When an In atom (with a share of the trapped electrons; neighbours O at 2.09, 2.17, 2.17, 2.23 and 2.35 Å; nearest metal Ga at 2.73 Å; 4.86 Å from the defect) at interstitial H (charge -1; as a hydroxyl; nearest metals Ga at 2.4 Å, Ga at 2.5 Å, Ga at 2.5 Å, In at 2.9 Å and Ga at 3.2 Å) in a-InGaO (In:Ga = 1:2) is calculated with LAK on r2SCAN geometries (remark: such values missed their lab check, which had only other elements; a learned potential made the glass; metals trap two of the electrons, and in HSE06 such forms are almost never as stable as charge +1), the ¹¹⁵In C_Q is -116 MHz and the electric field gradient asymmetry parameter is 0.28. We ran G0W0@ωB97X-D3(BJ)//ωB97X-D3(BJ) on gaseous Al(vinyl)3 (name: trivinylaluminium) and found that its ionisation energy of occupied level 1, counted from the highest, degenerate levels grouped is 10.1 eV.